DFT results

Q: What does r2SCAN+rVV10 give for SrMgPdGe2 in I-4m2?
A: The N(E) within ~0.2 eV of EF is 0.308 states/eV per atom.

Q: What does DFT (r2SCAN) give for a neutral Si antisite on the Mg site in Mg₂Pt₄AlSi₃ in P4̄m2 (40-atom cell, from the pure elements)?
A: The formation energy E_f is 2.56 eV.